First-principles data

InSnO$_3$ (space group P-31m) / SevenNet-l3i5 (machine-learned potential) / compression modulus: 69 GPa
InPtAu$_6$ (space group I4/mmm) / DFT (r2SCAN) / compression modulus: 155 GPa
β-elemental thallium / DFT (r2SCAN) / compression modulus: 32 GPa; vs experiment: Tl (P63/mmc): bulk modulus 35.4 GPa
Al6Ge5 (space group R-3c) / DFT (PBEsol) / compression modulus: 73 GPa
Ta2PtAl3 (space group R-3m) / MACE-MPA-0 (machine-learned potential) / compression modulus: 209 GPa
HgCuSSe (space group P3m1) / PET-OMat-S (machine-learned potential) / compression modulus: 56 GPa
Li4RuO4 (space group I4/m) / DFT (PBEsol) / compression modulus: 76 GPa
RbBiSTe (space group R3m) / DFT-LDA / compression modulus: 39 GPa
Pd$_3$IrTe$_6$ (space group Cm) / MACE-MPA-0 (machine-learned potential) / compression modulus: 42 GPa
FeCo6Ga3 (space group P21/m) / MACE-MPA-0 (machine-learned potential) / compression modulus: 182 GPa
HfRuI$_6$ (space group P-31m) / DFT-LDA / compression modulus: 20 GPa
Na$_2$ThSb$_2$ (space group P-3m1) / MACE-MPA-0 (machine-learned potential) / compression modulus: 41 GPa
CuGaSiTe4 (space group I-4), on the lattice of CuInSiTe4 / DFT (r2SCAN) / compression modulus: 25 GPa
InTe (indium(II) telluride) (space group Fm-3m) / MACE-MPA-0 (machine-learned potential) / compression modulus: 36 GPa; vs experiment: bulk modulus 69.7 GPa (6-coordinate)
Sr$_4$Sn$_3$O$_{10}$ (space group I4/mmm) / MACE-MPA-0 (machine-learned potential) / compression modulus: 130 GPa
YOs$_2$Ge$_2$ (space group I4/mmm) / MACE-MPA-0 (machine-learned potential) / compression modulus: 149 GPa
CsLi$_2$Cl$_3$ (space group P-4m2) / DFT (PBEsol) / compression modulus: 23 GPa
InAl$_5$As$_4$Sb$_2$ (space group P3m1) / PET-OMAD-S (machine-learned potential) / compression modulus: 58 GPa
PdZn4 (space group Immm), on the lattice of PdCu4 / PET-OMAD-S (machine-learned potential) / compression modulus: 227 GPa
AuAlSiSe$_4$ (space group I-4) / DFT (PBEsol) / compression modulus: 43 GPa
Hf$_2$FeIr$_2$CoGa$_2$ (space group P-4m2) / DFT (PBEsol) / compression modulus: 213 GPa
InGa$_4$P$_3$Sb$_2$ (space group Imm2) / MACE-MPA-0 (machine-learned potential) / compression modulus: 61 GPa
LaAgSe (space group P4/nmm) / PET-MAD-S 1.6 (machine-learned potential) / compression modulus: 34 GPa
La$_2$AgSi$_2$ (space group C2/m) / PET-OMAD-S (machine-learned potential) / compression modulus: 67 GPa
wurtzite InP (space group P63mc) / PET-OMat-S+D3(BJ) (machine-learned potential) / compression modulus: 64 GPa; vs experiment: InP (F-43m): bulk modulus 72.9 GPa
Lu$_2$Pd$_3$ZnSi$_4$ (space group P-4m2) / hybrid DFT (HSE06) / compression modulus: 134 GPa
Ba3ScO (space group Pm-3m) / DFT (PBEsol) / compression modulus: 29 GPa
Nb2GaC (space group R3m) / DFT (r2SCAN) / compression modulus: 190 GPa
NaBiSn$_2$O$_6$ (space group C2/m) / DFT (PBEsol) / compression modulus: 46 GPa
La$_4$Al$_3$ (space group R-3) / DFT (r2SCAN) / compression modulus: 46 GPa
MgPd$_6$In (space group P4/mmm) / DFT (r2SCAN) / compression modulus: 151 GPa
Mg$_4$HgO$_5$ (space group C2/m) / SevenNet-0 (machine-learned potential) / compression modulus: 140 GPa